When Bi substituting for Pt at the unstable stacking fault for 1/6[11-2] slip on (111) in platinum (Pt) [Fm-3m] is calculated with DFT (r2SCAN) (remark: not checked against measurements), the segregation energy at the site closest to the fault plane (negative = bound) is -0.356 eV and the change in fault energy per 1% of sites, estimated for a dilute random solid solution is -16.8 mJ/m². We ran PBEsol on rescaled r2SCAN geometries (VASP) on H occupying an interstitial site at a (111) extrinsic fault in germanium (Ge) [Fd-3m] (defect charge of +1) (remark: not checked against measurements) and found that its segregation energy at the most favorable site in or next to the fault (negative if bound) is -0.099 eV. When one Bi atom replacing one Si atom at the (3,1)-type single Shockley SF on (0001) in silicon carbide (SiC) [P6_3mc] (4H polytype, Zhdanov symbol read towards the Si-terminated face, charge state q = +1) is calculated with PBEsol on rescaled r2SCAN geometries (VASP) (remark: not checked against measurements; uncertain by about 0.005 eV from the potential step across the fault), the segregation energy (on the site nearest the fault plane, negative if bound, from the bulk's hexagonal site, from the side of the polar fault on which the guest's energy is lower) is 0.072 eV and the segregation energy (on the lowest site near the fault, negative if bound, from the bulk's hexagonal site, from the side of the polar fault on which the guest's energy is lower) is 0.074 eV. When Ga_In at the (110) APB in indium(III) arsenide (InAs) [F-43m] (after a lateral shift from the ideal structure, charge state 0) is calculated with PBEsol on r2SCAN geometries (remark: not checked against measurements; the reference site may not be converged), the segregation energy at the site closest to the fault plane (negative = bound) is -0.041 eV. We ran r2SCAN+rVV10 on rescaled rev-vdW-DF2 geometries on substitutional P on the Ni site 0.7 Å below the Ni-terminated δ-Ni2Si(100) surface (crystal axes b, a, c in order of increasing length) (remark: the same calculation in rev-vdW-DF2 missed its lab check on pure metals) and found that its impurity segregation energy, E(this site) − E(same site type 3.8 Å deep) is -0.61 eV. When Zn_Co in CoSi(100) (Co/Si-terminated, site depth 0.1 Å) is calculated with rev-vdW-DF2 (remark: this method missed its lab check on pure metals), the impurity segregation energy, E(this site) − E(same site type 4.3 Å deep) is -1.57 eV. We ran RPBE on r2SCAN geometries on Pd substituting for Nb at the unstable stacking fault for 1/2[1-11] slip on (110) in niobium metal (Nb) [Im-3m] (remark: not checked against measurements) and found that its segregation energy at the site closest to the fault plane (negative = bound) is 0.164 eV and its minimum segregation energy among sites near the fault, negative if attractive is 0.056 eV. We ran RPBE on r2SCAN geometries on Ta_Ru at the (10-12) CTB in ruthenium metal (Ru) [P6_3/mmc] (remark: not checked against measurements) and found that its segregation energy E_seg at the fault-plane site with the smaller atomic volume, negative if segregation is favourable is 0.108 eV and its minimum segregation energy among sites near the fault, negative if attractive is -0.502 eV. When O interstitial at the (112) CTB in molybdenum (Mo) [Im-3m] is calculated with RPBE on r2SCAN geometries (remark: not checked against measurements; the reference site may not be converged; may not be converged with the cell's size), the segregation energy at the lowest-energy site in the fault (negative = bound) is -1.366 eV. We ran PBEsol on r2SCAN geometries on B substituting for Ga at an extrinsic stacking fault (ESF) on (0001) in gallium(III) nitride (GaN) [P6_3mc] (defect charge of 0) (remark: not checked against measurements) and found that its segregation energy at the site closest to the fault plane (negative = bound) is -0.016 eV and its minimum segregation energy among sites near the fault, negative if attractive is -0.023 eV. We ran r2SCAN+rVV10 on rescaled rev-vdW-DF2 geometries on Sb substituting for one Ni atom at a depth of 0.7 Å in Si-terminated NiSi2(111) (antimony relaxes away from the ideal site) (remark: the same calculation in rev-vdW-DF2 missed its lab check on pure metals; reference state: metastable, as a structure with a displaced host atom lies lower) and found that its impurity segregation energy, E(this site) − E(same site type 3.8 Å deep) is -4.89 eV. When H interstitial at the (111) intrinsic stacking fault in aluminum arsenide (AlAs) [F-43m] (defect charge of +1) is calculated with HSE06 on r2SCAN geometries (remark: not checked against measurements), the minimum segregation energy over sites in the planar fault, for the side of the polar fault on which the defect has the lower energy, negative if bound to the fault is -0.045 eV. When Fe_Sc at the (111) CTB in scandium trialuminide (Al3Sc) [Pm-3m] is calculated with DFT (r2SCAN) (remark: not checked against measurements; the reference site may not be converged), the segregation energy at the site closest to the fault plane (negative = bound) is 0.053 eV, the minimum segregation energy among sites near the fault, negative if attractive is -0.154 eV and the change in fault energy per 1% of sites, estimated for a dilute random solid solution is -0.6 mJ/m². We ran rev-vdW-DF2 on Cl in place of one Ti atom in the top plane of the Si/Ti-terminated C54-TiSi2(131) surface (Cl relaxes to an off-site position, axes chosen so that a < b < c) (remark: this method missed its lab check on pure metals; metastable, as the impurity lies lower away from the site; reference state: a host atom moved far off its site; reference state: metastable, as a structure with a displaced host atom lies lower) and found that its impurity segregation energy, E(this site) − E(same site type 4.6 Å deep) is -4.55 eV. We ran PBEsol on r2SCAN geometries on P on Si's site at the stacking fault on (110) in MoSi2 [I4/mmm] (with a shift of 1/4[1-11]) (remark: not checked against measurements) and found that its segregation energy at the site closest to the fault plane (negative = bound) is 0.182 eV and its minimum segregation energy among sites near the fault, negative if attractive is 0.045 eV. We ran DFT (r2SCAN) on I substituting for Te at an intrinsic stacking fault (ISF) on (111) in zinc telluride (ZnTe) [F-43m] (defect charge of +1) (remark: not checked against measurements) and found that its dopant segregation energy at the site closest to the fault plane, taken from the side of the polar fault with the lower dopant energy, negative values meaning segregation is favored is -0.016 eV. We ran r2SCAN+rVV10 on rescaled rev-vdW-DF2 geometries on Zn in place of one Ir atom 0.8 Å below the Si-terminated IrSi(011) surface (axes b < a < c) (remark: the same calculation in rev-vdW-DF2 missed its lab check on pure metals; reference state: a whole plane shifted sideways, so it may depend on the slab's size) and found that its impurity segregation energy, E(this site) − E(same site type 3.5 Å deep) is -0.34 eV. We ran DFT (r2SCAN) on Mg replacing Zr at the I_2 fault, (0001) plane, in zirconium (Zr) [P6_3/mmc] (remark: not checked against measurements) and found that its segregation energy at the site closest to the fault plane (negative = bound) is -0.068 eV and its minimum segregation energy among sites near the fault, negative if attractive is -0.111 eV. When Si on Ir's site at the antiphase boundary on (110) in IrAl [Pm-3m] (with a shift of 1/2[1-11], after sliding sideways from the ideal structure) is calculated with PBEsol on r2SCAN geometries (remark: not checked against measurements), the segregation energy at the site closest to the fault plane (negative = bound) is -1.156 eV. We ran BEEF-vdW on rescaled rev-vdW-DF2 geometries on W in place of one Ti atom 1.1 Å below the Si/Ti-terminated Ti5Si3(0001) surface (remark: the same calculation in rev-vdW-DF2 missed its lab check on pure metals; reference state: not fully relaxed) and found that its impurity segregation energy, E(this site) − E(same site type 3.8 Å deep) is 0.05 eV. When B in place of one Ti atom 0.2 Å below the TiN(100) surface (B relaxes off the site) is calculated with rev-vdW-DF2 (remark: this method missed its lab check on pure metals; run without spin, though it may be magnetic; reference state: run without spin, though it may be magnetic), the impurity segregation energy, E(this site) − E(same site type 4.2 Å deep) is -0.35 eV. When B in place of one Si atom 2.1 Å below the Sc-terminated ScSi(010) surface (axes c < a < b) is calculated with BEEF-vdW on rescaled rev-vdW-DF2 geometries (remark: the same calculation in rev-vdW-DF2 missed its lab check on pure metals; run without spin, though it may be magnetic; reference state: run without spin, though it may be magnetic), the impurity segregation energy, E(this site) − E(same site type 5.4 Å deep) is -0.02 eV. We ran PBEsol on r2SCAN geometries on Mn replacing Ti at the I_2 fault, (0001) plane, in titanium (Ti) [P6_3/mmc] (remark: not checked against measurements) and found that its segregation energy at the site closest to the fault plane (negative = bound) is -0.038 eV and its minimum segregation energy among sites near the fault, negative if attractive is -0.097 eV. We ran PBEsol on rescaled r2SCAN geometries (VASP) on O substituting for P at an intrinsic stacking fault (ISF) on (111) in indium(III) phosphide (InP) [F-43m] (defect charge of +1) (remark: not checked against measurements; uncertain by about 0.005 eV from the potential step across the fault) and found that its dopant segregation energy at the site closest to the fault plane, taken from the side of the polar fault with the lower dopant energy, negative values meaning segregation is favored is 0.004 eV and its dopant segregation energy at the most favorable site near the fault, taken from the side of the polar fault with the lower dopant energy, negative values meaning segregation is favored is -0.017 eV. When S_N at the (11-20) prismatic stacking fault in aluminum nitride (AlN) [P6_3mc] (R = 1/2[1-101], q = +1) is calculated with PBEsol on r2SCAN geometries (remark: not checked against measurements), the segregation energy at the site closest to the fault plane (negative = bound) is -0.440 eV. When Zr_Ga at the (110) APB in gallium antimonide (GaSb) [F-43m] (defect charge of +1) is calculated with r2SCAN (VASP) (remark: not checked against measurements), the segregation energy at the site closest to the fault plane (negative = bound) is 0.469 eV and the minimum segregation energy among sites near the fault, negative if attractive is -0.025 eV. When V substituting for W at the unstable stacking fault for 1/2[1-11] slip on (110) in tungsten (W) [Im-3m] is calculated with DFT (r2SCAN) (remark: not checked against measurements), the segregation energy at the site closest to the fault plane (negative = bound) is 0.030 eV, the minimum segregation energy among sites near the fault, negative if attractive is 0.022 eV and the change in fault energy per 1% of sites, estimated for a dilute random solid solution is 4.1 mJ/m². When Sb on Si's site at the stacking fault on (0001) in TaSi2 [P6222] (with a shift of 1/6[2-1-10]) is calculated with DFT (r2SCAN) (remark: not checked against measurements), the segregation energy at the site closest to the fault plane (negative = bound) is -0.221 eV, the minimum segregation energy among sites near the fault, negative if attractive is -0.530 eV and the change in fault energy per 1% of sites, estimated for a dilute random solid solution is -4.6 mJ/m². We ran PBEsol on rescaled r2SCAN geometries (VASP) on Sb_Ga at the (110) APB in gallium(III) arsenide (GaAs) [F-43m] (after a lateral shift from the ideal structure, charge state 0) (remark: not checked against measurements; the reference site may not be converged) and found that its segregation energy at the site closest to the fault plane (negative = bound) is -0.480 eV. When Pt on Al's site at the antiphase boundary on (112) in NiAl [Pm-3m] (with a shift of 1/2[11-1]) is calculated with DFT (r2SCAN) (remark: not checked against measurements; may be too low, as whole planes slid), the segregation energy at the site closest to the fault plane (negative = bound) is -0.800 eV. We ran DFT (r2SCAN) on Fe_B at the (111) CTB in boron nitride (BN) [F-43m] (ortho-twin, in the 0 charge state) (remark: not checked against measurements; the reference site may not be converged; the guest's magnetic state differs between sites) and found that its segregation energy at the site closest to the fault plane (negative = bound) is -0.287 eV, its minimum segregation energy among sites near the fault, negative if attractive is -0.354 eV and its change in fault energy per 1% of sites, estimated for a dilute random solid solution is -18.7 mJ/m². We ran PBEsol on r2SCAN geometries on S substituting for Cu at the unstable stacking fault for 1/6[11-2] slip on (111) in copper (Cu) [Fm-3m] (remark: not checked against measurements) and found that its segregation energy at the site closest to the fault plane (negative = bound) is -0.179 eV.